Calculations on rhombohedral Bi3SbTe6 (space group No. 166) (300 K) with r2SCAN+rVV10 yield a 3rd-order/2nd-order force ratio in percent for thermal displacements with classical statistics of 21, a percent of heat-carrying phonon scattering due to four-phonon processes of 7 and a percentage of lattice thermal conductivity from wave-like tunnelling of 15.
With r2SCAN, we obtain for orthorhombic O3PtSr (space group No. 63) a constant-volume specific heat capacity at 298 K of 0.292 J/(g K).
Calculations on Lu2Si2O7 (space group C2/m) with r2SCAN yield a highest infrared-active longitudinal optical mode frequency of 1172 1/cm.
Calculations on cubic Ba2O6PtZr (space group No. 225) (300 K) with r2SCAN yield a lattice thermal conductivity (kL) of 8.9 W/(m·K), an isotope-pure lattice thermal conductivity (LTC) of 9.0 W/(m·K), a phonon thermal conductivity for a grain size of 100 nm of 5.6 W/(m·K), a phononic thermal diffusivity of 3.7 mm²/s, a CV of 2.43 MJ/(m³ K) and a Cv-weighted anharmonic phonon linewidth as % of frequency of 1.5.
Calculations on MgIn2N2 (space group R-3m) (at 600 K) with r2SCAN yield a median mean free path (MFP) of heat-conducting phonons of 15 nm, a median speed of heat-carrying phonons of 2.8 km/s and a median τ of heat-carrying phonons of 4.9 ps.
Calculations on hole carriers in trigonal Al2MoO9Sr3 (space group No. 164) with r2SCAN with spin–orbit coupling yield a S at carrier concentration 1e+18 cm⁻³ and T = 300 K of 598 μV K⁻¹, a S at carrier concentration 1e+19 cm⁻³ and T = 300 K of 402 μV K⁻¹, a S at carrier concentration 1e+20 cm⁻³ and T = 300 K of 227 μV K⁻¹ and a S at carrier concentration 1e+21 cm⁻³ and T = 300 K of 127 μV K⁻¹.
Calculations on triclinic As2S4Sr (space group No. 1) with r2SCAN+rVV10 (remark: without LO-TO splitting) yield a maximum zone-center phonon frequency (no LO-TO splitting) of 414 1/cm.
Calculations on trigonal CLaN2O2Y (space group No. 156) with r2SCAN (remark: signs depend on the cell's orientation) yield an ionic contribution to the Pockels coefficient r22 of 0.63 pm/V, an ionic contribution to the Pockels coefficient r51 of -0.99 pm/V, an ionic contribution to the Pockels coefficient r13 of 0.22 pm/V and an ionic contribution to the Pockels coefficient r33 of -0.21 pm/V.